compound	symmetry	case	method	result
Fr2Ag3I2Br3	#12	-	optB86b-vdW	electron effective mass 0.27 m0
PbTiF6	Fm-3m	+3% uniaxial strain along [001]	r2SCAN	calculated electronic band gap 4.4 eV